Computed values

K2S(111) with a BaPd(010) overlayer / r²SCAN+rVV10 / shortest distance across 3.38 Å / interface dipole 1.51 eV
cubic C(110) with a LiOH(001) overlayer, fit 2 / r²SCAN+rVV10 / shortest distance across 2.27 Å
trigonal SiO2(10-11) with a CaO(100) overlayer, fit 2 / r²SCAN+rVV10 / shortest distance across 1.65 Å
Bi2Te2S(0001) with a Nb(110) overlayer / r²SCAN+rVV10 / shortest distance across 2.71 Å / interface dipole 0.171 eV
I4/mmm TiAl3(001) on R-3m KSmS2(10-14) / r²SCAN+rVV10 / shortest distance across 2.47 Å / interface dipole 1.42 eV
La2Si2O7(011) with a Pd2B(101) overlayer / r²SCAN+rVV10 / shortest distance across 2.27 Å / interface dipole 2.71 eV
Mg2Ge(111) with a MoP(10-10) overlayer / r²SCAN+rVV10 / shortest distance across 2.50 Å / interface dipole 2.16 eV
BaMg2Bi2(10-11) with an Al(110) overlayer, fit 4 / r²SCAN+rVV10 / shortest distance across 2.96 Å / interface dipole 1.00 eV